{"formula": "MoF₅ + SiHCl₃ → Mo(SiCl₃)F₄ + HF (silylation, gas phase)", "xc": "ωB97X-D3(BJ)", "length of the newly formed Mo–Si bond in the first product [Å]": 2.50, "Mayer bond order (MBO) of the newly formed Mo–Si bond in the first product": 0.95, "Hirshfeld stockholder charge on the first product's molybdenum atom [e]": 0.84, "length of the newly formed H–F bond in the second product [Å]": 0.93, "H–F Mayer bond order in the second product (new bond)": 0.97}
{"formula": "MoCl₅ + SiH₂Cl₂ → Mo(SiHCl₂)Cl₄ + HCl (silylation, gas phase)", "xc": "ωB97X-D3(BJ)", "remark": "an atom bridges the metal and another atom in the product", "length of the newly formed Mo–Si bond in the first product [Å]": 2.49, "Mayer bond order (MBO) of the newly formed Mo–Si bond in the first product": 0.87, "Hirshfeld stockholder charge on the first product's molybdenum atom [e]": 0.51}